1. interstitial H near the interface of HfO2 on In-terminated InAs(001), 1.8 Å into the InAs from interface 1, the upper cation-terminated (001) face of InAs against HfO2, bonded to 1 O at charge +1, bonded to 1 In at charge -1: DFT-r2SCAN (remark: one site in one model; shallow levels aren't counted; its depth differs with its charge) stable charge across the gap of InAs 1 e
2. heavily manganese-doped ZnO (P63mc, 2.78% of the zinc replaced, 1.2×10²¹ dopant atoms/cm³), periodic dopants in the neutral charge state, lattice vectors of the r2SCAN-relaxed undoped host, spin-orbit effects omitted: LAK on r2SCAN geometries (remark: not checked against measurements) magnetic moment per dopant 5 μB, magnetic moment on Mn 4.43 μB, magnetic moment on Mn's neighbors 0.24 μB
3. shorted FeCAP made of (001)-oriented Pca21 Hf₀.₅Zr₀.₅O₂ and W(110) electrodes, thickness 8 cation planes, ordered alloy, bcc W electrodes strained onto the film, abrupt single-domain, P with respect to cubic fluorite, top interface with its first electrode layer replaced by Pt, P directed toward the top: PBEsol on r2SCAN+rVV10 geometries (remark: the same calculation in HSE06 missed its lab check; an electrode reconstructed) electron barrier (interface that the polarization points away from) 1.48 eV, electron barrier (interface that the polarization points toward) 2.79 eV, hole barrier (interface that the polarization points away from) 2.61 eV, hole barrier (interface that the polarization points toward) 1.30 eV
4. CF₂ on fluorinated α-Al₂O₃(0001) with a terminal F coverage of 5.1 nm⁻² and a bridging F coverage of 5.1 nm⁻², intact molecule, surface coverage 0.73 nm^-2: r2SCAN+rVV10 (remark: not checked against measurements) adsorption energy (negative if bound) -1.11 eV
5. silicon dioxide [P4₂/mnm, no. 136], rutile-type, tension parallel to [001] (other stress components fully relaxed): DFT-r2SCAN (remark: past the first instability in r2SCAN) true tensile stress (at 17.5% tensile strain) 62.0 GPa, true tensile stress (at 20% tensile strain) 64.5 GPa, true tensile stress (at 22.5% tensile strain) 65.9 GPa, true tensile stress (at 25% tensile strain) 66.7 GPa, true tensile stress (at 27.5% tensile strain) 66.3 GPa, true tensile stress (at 30% tensile strain) 65.4 GPa
6. baddeleyite-type hafnium dioxide, Zr–Mg defect pair (ZrHf–MgHf), charge -1, spin 1/2, about C1 symmetry, nucleus: Hf with 7 O at 2.04 to 2.23 Å, 2.23 Å from the atom with the most spin: DD-PBE0 on HSE06 geometries (remark: this charge is never the stable one; the isotropic part lacks core polarization) isotropic ¹⁷⁷Hf hyperfine coupling a -15.7 MHz, axial ¹⁷⁷Hf hyperfine coupling b (A∥ = a + 2b) -0.71 MHz
7. zirconium orthosilicate [I4₁/amd, no. 141], Pt atom occupying a Si lattice site (PtSi): DFT-r2SCAN (remark: the spin is unsure) unpaired electrons (charge +1) 1, unpaired electrons (charge 0) 0.0, unpaired electrons (charge -1) 1, unpaired electrons (charge -2) 0.0, unpaired electrons (charge -3) 1, unpaired electrons (charge -4) 0.0
8. wurtzite ZnO with Ca on 25% of the cation sites, (0001) film at 0% biaxial strain, one quasi-random Zn36Ca12O48 cell, lowest unconstrained path found for polarization reversal in 48 formula units: DFT (LDA) (remark: not checked against measurements) switching barrier 46.4 meV per formula unit
9. amorphous In2O3, O atom (bonded to 4 In; 3.08 Å from the defect) at an O vacancy holding one H (charge +1; as H on metal; the missing O was bonded to 4 In; nearest metals In at 1.9 Å, In at 2.2 Å, In at 2.2 Å, In at 2.7 Å and In at 3.4 Å): LAK on r2SCAN geometries (remark: such values missed their lab check; a learned potential made the glass) quadrupole coupling C_Q of ¹⁷O 2.60 MHz
10. Si2N2O [Cmc21], vanadium (V, which isn't a vacancy) on Si's site, charge 0, spin 1/2, about C1 symmetry, nucleus: V with 1 O at 1.75 Å and 3 N at 1.84 to 1.85 Å, part of the defect and with the most spin: DD-PBE0 on HSE06 geometries (remark: transition-metal guests' couplings missed their lab check; the orbital term is left out, and may be large) axial ⁵¹V hyperfine coupling b (A∥ = a + 2b) -94.3 MHz
11. H₃PO₄-assisted hydrolysis of the Si–O bond in Si(OH)₃-OGa(OH)₂(H₂O) (gallium silicate cluster model) in aqueous solution, explicit solvation by 3 further H2O, 1 mol dm⁻³ etchant, by an associative mechanism: ωB97M-V/SMD//B3LYP-D4 (remark: this method missed its lab check; B3LYP-D4 and ωB97M-V disagree, so the saddle may be misplaced; the metal has fewer neighbors than in many solids, so may react far more easily than its film; the metal may hold too few waters; forms with a further bridge, which can be much lower, were left out) continuum solvation part of the Gibbs energy barrier at 25 °C -38.0 kJ/mol, zero-point part of the Gibbs energy barrier at 25 °C 1.0 kJ/mol, thermal enthalpy part of the Gibbs energy barrier at 25 °C -4.3 kJ/mol, entropic (-TΔS) part of the Gibbs energy barrier at 25 °C 10.5 kJ/mol
12. clean (0001) surface of ruthenium, C atom (bonded to H and 2 C, and to Ru of the surface; C-C 1.43 to 1.46 Å, C-surface Ru 2.22 Å) of intact adsorbed Ru(acac)3, at a coverage of 0.63/nm²: r2SCAN+rVV10 (remark: partly dissociated, with a bond stretched by over 18%) bond length C-H 1.09 Å, height above the adsorbate-free surface's top heavy atom 2.2 Å